According to HSE06 hybrid DFT, nitrogen substituting for oxygen together with added hydrogen near the amorphous HfO2/amorphous InGa3Zn2O8 interface (distance from interface 1 into the amorphous InGa3Zn2O8: 2.3 Å) (remark: one site in one model; the passivant doesn't stay bonded at the defect; its depth differs with its charge; this method missed its lab check) has a Fermi contact coupling of 14N at the atom carrying the most spin, charge state +5 of 44.2 MHz.